We ran DD-PBE0 on HSE06 geometries on La on Hf's site next to Ta on Hf's site in monoclinic HfO2 in P21/c (charge -1, spin 1/2, about C1 symmetry, nucleus: La with 7 O at 2.25 to 2.45 Å, part of the defect, 3.35 Å from the atom with the most spin) (remark: hardly checked against measurements for such a metal; the isotropic part lacks core polarization) and found that its isotropic part of the ¹³⁹La hyperfine tensor is 0.43 MHz and its anisotropic ¹³⁹La hyperfine coupling constant b (A∥ = a + 2b) is 0.49 MHz.
When an O vacancy next to a substitutional Hf impurity at the La site in A-type lanthanum oxide (charge -2, spin 3/2, on the O site with 4 La at a mean 2.39 Å, about C3v symmetry, nucleus: La with 7 O at 2.39 to 2.79 Å, 3.87 Å from the atom with the most spin, mean of 3 alike) is calculated with HSE06 (remark: hardly checked against measurements for such a metal; the ground state is unsure; the orbital term is left out, and may be large; the isotropic part lacks core polarization), the isotropic part of the ¹³⁹La hyperfine tensor is 1.02 MHz and the anisotropic ¹³⁹La hyperfine coupling constant b (A∥ = a + 2b) is 0.72 MHz.